Simulation summary

r²SCAN predicts that CHfN3Nb3 (No. 156) (on the lattice of HfZr3CN3) has a phonon-limited resistivity at 300 K of 64 μΩ cm.